Computed values

We ran r²SCAN on the P-F pair (P_Si–F_i) in 4H-SiC (4H polytype, charge 0, Cs symmetry, local vibrational mode: the 2nd highest of 2 found about its light atoms, mostly of atoms other than the defect's P and F, in a phonon gap) (remark: further local modes may be missing) and found that its squared amplitude of the normalised mass-weighted eigenvector on a C atom 1.85 Å from the defect P, larger of 2 such values is 0.39, its kinetic energy fraction of the mode localized on the smaller contributor of the 2 C neighbors at 1.85 Å from the defect P is 0.28, its squared amplitude of the normalised mass-weighted eigenvector on a C atom 1.82 Å from the defect P, larger of 2 such values is 0.04, its kinetic energy fraction of the mode localized on the smaller contributor of the 2 C neighbors at 1.82 Å from the defect P is 0.04 and its mode KE fraction on one Si (1.87 Å from defect F) is 0.02.
We ran r²SCAN on B on Ga's site next to interstitial N in wurtzite GaN [P63mc] (charge +2, Cs symmetry, local vibrational mode: the 5th highest of 11, mostly of atoms other than the defect's N and B) and found that its fraction of the mode's kinetic energy on one N atom 1.47 Å from the defect B atom is 0.26, its fraction of the mode's kinetic energy on one N atom 1.46 Å from the defect B atom is 0.26, its fractional contribution to the mode kinetic energy from the greater contributor of 2 nitrogen atoms 1.40 Å from the defect's nitrogen is 0.18, its fraction of the mode's kinetic energy on an N atom 1.40 Å from the defect N (smaller fraction of 2 such atoms) is 0.18 and its fraction of the mode's kinetic energy localized on the defect's B atom is 0.07.
We ran r²SCAN on the O-Si pair (O_P–Si_Ga) in GaP (charge 0, Cs symmetry, local vibrational mode: the 4th highest of 6, in a phonon gap) and found that its mode KE fraction on one P (2.38 Å from defect Si) is 0.31, its fraction of the mode's kinetic energy localized on the defect's O atom is 0.21, its squared amplitude of the normalised mass-weighted eigenvector on a P atom 2.27 Å from the defect Si, larger of 2 such values is 0.07, its kinetic energy fraction of the mode localized on the smaller contributor of the 2 P neighbors at 2.27 Å from the defect Si is 0.07, its fraction of the mode's kinetic energy localized on the defect's Si atom is 0.06 and its mode KE fraction on one Ga (1.97 Å from defect O) is 0.03.